## SrPd5Ge2 (Immm)
r2SCAN results
maximum first-shell Sr–neighbour separation r_max: 3.981 Å